DFT results

ScTaO4 (space group Cmmm, no. 65), on the lattice of YTaO4 by DFT (PBEsol) → orientationally averaged effective hole mass (harmonic average) 2.542 m₀